Computed values

We ran LDA on Cd3In3Bi3SeS2 (Cm) and found that its volume is 30.9 Å^3/atom. As measured, PdCu3 (Fm-3m) at ambient pressure has a band gap of 0 eV (a metal, no gap). We ran HSE06 on L12 PdCu3 (Pm-3m) (at 1.5 GPa) and found that its theoretical bandgap is 0.00 eV.